Simulation summary

With LDA (VWN), we obtain for MoReS3Se in P-6m2, hexagonal a mean density of states in a window of roughly ±0.4 eV centred on EF of 0.383 states/eV per atom. Calculations on Ga2B4N5As in P3m1, trigonal with PBE+D3(BJ) (remark: doubtful: the k-mesh, or the interpolation on it, may be too coarse) yield a mean density of states in a window of roughly ±0.4 eV centred on EF of 0.185 states/eV per atom. Calculations on tungsten molybdenum rhenium sulfide (W2MoReS8) in Cm, monoclinic with optB88-vdW yield a mean density of states in a window of roughly ±0.4 eV centred on EF of 0.232 states/eV per atom. With PBE, we obtain for Hf3WFe8 intermetallic in P3m1, trigonal a mean density of states in a window of roughly ±0.4 eV centred on EF of 1.140 states/eV per atom, a spin polarisation near the Fermi level of -4.05 % and a maximum local spin moment of 1.706 μB. Calculations on InAl5N5As in P3m1, trigonal with r2SCAN yield a mean density of states in a window of roughly ±0.4 eV centred on EF of 0.089 states/eV per atom. With PBE, we obtain for hafnium aluminum nitride (Hf4AlN3) in P63/mmc, hexagonal a mean density of states in a window of roughly ±0.4 eV centred on EF of 0.243 states/eV per atom. Calculations on Ru11Pt intermetallic in Pmm2, orthorhombic with LDA yield a mean density of states in a window of roughly ±0.4 eV centred on EF of 0.870 states/eV per atom. Calculations on ordered W0.5Mo0.5Te2 in P21/m, monoclinic (+2.4% equibiaxial strain in (001), other strain components zero) with rVV10 yield a mean density of states in a window of roughly ±0.4 eV centred on EF of 0.369 states/eV per atom and an average in-plane stress (tensile positive) of 3.429 GPa. Calculations on SnZrGe2Se8 in Pmm2 (at 8 GPa) with r2SCAN+rVV10 yield a mean density of states in a window of roughly ±0.4 eV centred on EF of 0.366 states/eV per atom. With LDA (VWN), we obtain for niobium tungsten molybdenum silicide (NbW2MoSi8) in P2/m, monoclinic a mean density of states in a window of roughly ±0.4 eV centred on EF of 0.213 states/eV per atom. With PBE, we obtain for VSiC2 in P3m1, trigonal (alternating spin-up and spin-down (0001) planes) a mean density of states in a window of roughly ±0.4 eV centred on EF of 0.559 states/eV per atom, a maximum local spin moment of 0.000 μB and a ΔE with respect to the FM-initialized state of 6.41 meV per V atom. Calculations on cubic Mo4GaSe8 with PBEsol (remark: doubtful) yield a mean density of states in a window of roughly ±0.4 eV centred on EF of 0.379 states/eV per atom.